BEEF-vdW predicts that Zr2NbCo2 [Immm] has an average volume per atom of 17.1 Å³ per atom.
SOGGA predicts that CrAg2 [Cmcm, no. 63] (remark: not the ground state) has a density of electronic states g(E) within roughly 0.2 eV on either side of the Fermi level of 0.561 states/eV per atom, a spin polarization near the Fermi level of 18.11 % and a maximum spin magnetic moment on a single atom of 3.695 μ_B.
HSEsol predicts that ordered Mg0.6Hg0.4Te [I-4m2, no. 119] has a calculated bandgap of 1.31 eV.
PBEsol gives Ca2Ti2As2OCl2 [I4/mmm] a density of electronic states g(E) within roughly 0.2 eV on either side of the Fermi level of 0.482 states/eV per atom and a maximum spin magnetic moment on a single atom of 0.000 μ_B.
PBEsol+SOC predicts that UCo4Al [F-43m, no. 216] has a density of electronic states g(E) within roughly 0.2 eV on either side of the Fermi level of 1.400 states/eV per atom.
r2SCAN+rVV10 gives SnC2N2Se2 [P-1] a calculated minimum direct band gap of 2.409 eV.
r2SCAN gives RuZr5N5 [C2/m, no. 12] a formation energy of -1.36 eV per atom.
PBEsol predicts that Ti8CoZn3 [P4/mmm, no. 123] (+4.5% shear deformation between [110] and [001]) has a density of electronic states g(E) within roughly 0.4 eV on either side of the Fermi level of 0.907 states/eV per atom, a spin polarization near the Fermi level of -0.46 %, a maximum spin magnetic moment on a single atom of 0.335 μ_B, a strain energy of 9.596 meV per atom and a stress in shear of 4.595 GPa.
r2SCAN gives BaMoW2Se3 [P21/m] a density of electronic states g(E) within roughly 0.4 eV on either side of the Fermi level of 0.388 states/eV per atom.
PBEsol predicts that CsK2Au3Sb2 [R-3m] has a calculated bandgap of 0.83 eV.
r2SCAN gives Ga2GeTe [Aem2, no. 39] a formation energy of -0.22 eV per atom.
vdW-DF predicts that La3Zn2Sn2 [Immm, no. 71] has a density of electronic states g(E) within roughly 0.2 eV on either side of the Fermi level of 0.856 states/eV per atom.
HISS+SOC gives HfZr5O6 [P-62m, no. 189] an average volume per atom of 12.6 Å³ per atom.
HSE06 gives Pt3S3TeSe2 [Cm, no. 8] (ε_biax = -0.8% in the (001) plane) a calculated bandgap of 0.00 eV.
PBEsol predicts that Ta4Ir5P5 [I-4, no. 82] (at a pressure of 6 GPa) (remark: doubtful: two programs disagree under PBEsol) has a harmonic average of the effective mass of holes over crystal directions of 2.027 mₑ.
PBEsol predicts that SrNiBr6 [R-3, no. 148] has a Hill shear modulus of 5.09 GPa, a modulus of elasticity (Hill average) of 14.45 GPa, a C11 of 41.40 GPa, a C12 of 24.74 GPa and a C13 of 23.19 GPa.
HSE06 gives NiCu6 [C2/m] (remark: doubtful: it includes the strain energy of another functional's geometry) a formation energy of 0.05 eV per atom.
PET-OMat-S (machine-learned potential) predicts that Cd3SbI3 [Pm, no. 6] has an average volume per atom of 43.8 Å³ per atom.
PET-OMat-S (machine-learned potential) predicts that Pt3AgCu4 [P2/m] (remark: without LO-TO splitting) has a highest phonon wavenumber at q = 0 (without LO–TO splitting) of 243 cm^-1.
HSE06 predicts that RaAs2O6 [P-31m] (+2.4% uniaxial strain along [1-100], other dimensions held) has an electron effective mass of 0.40 mₑ.
r2SCAN gives Hf2MoMn3 [R-3m] (remark: doubtful) a bulk elastic modulus of 150 GPa.
r2SCAN predicts that ordered Zr0.5Ti0.5TaN2 [Pmm2, no. 25] (ε_biax = +1% in the (001) plane) has an average volume per atom of 10.9 Å³ per atom.
PBEsol predicts that TiMo2Al2 [P4/mbm, no. 127] (remark: without LO-TO splitting) has a highest phonon wavenumber at q = 0 (without LO–TO splitting) of 502 cm^-1.
r2SCAN gives PbCd2SeTe2 [P3m1] (at 0.5 GPa) an electron effective mass of 0.23 mₑ.